When thin melt-quenched Si3N4 film on fcc Rh(111) (48 atoms/nm² layer, averaged over 2 samples, 100 Å² surface cell) is calculated with r2SCAN (remark: a learned potential made the layer), the average Rh–N bond length between deposited atoms and the substrate is 2.06 Å and the average Rh–Si bond length between deposited atoms and the substrate is 2.65 Å.